Simulation summary

According to r²SCAN molecular dynamics, the recoil ejection of TiO2 from the surface of TiN(100) with 2 O substituted for each N at 1.4 per nm², from the bare surface (outward-normal kick to the whole TiO2 group incl. shared ligands, 4 Ti-N and 4 O-Ti bonds to the surface, Ti 1.65 Å below the highest atom, 0.71 nm² cell, 0 K, one trajectory, 13.15 eV recoil) has a force on TiO2 at 97.62 fs (positive back toward the surface) of 1.57 eV/Å, a force on TiO2 at 122.35 fs (positive back toward the surface) of 0.34 eV/Å and a force on TiO2 at 151.57 fs (positive back toward the surface) of 0.15 eV/Å.